DFT results

r2SCAN meta-GGA gives a Ga atom (bonded to 4 O; to 5 O without the defect; 3.85 Å from the defect) at an O vacancy (charge +2; the missing O was bonded to 1 In and 2 Ga; nearest metals Ga at 2.2 Å, In at 2.5 Å, Ga at 2.7 Å, Ga at 3.2 Å and In at 3.7 Å) in InGaZnO4 (amorphous, quench rate = 3 K/ps) (remark: such values missed their lab check; a learned potential made the glass; includes a lasting rearrangement of the glass) a ⁷¹Ga quadrupole coupling constant (C_Q) of -15.9 MHz and a quadrupole asymmetry parameter η of 0.75.